First-principles data

Formula  Symmetry  Case  Functional  Remark  Ionization potential [eV]
rhombohedral PtPd2Te3Se3  No. 146  2D sheet, 1-layer-thick film  rVV10  doubtful  4.82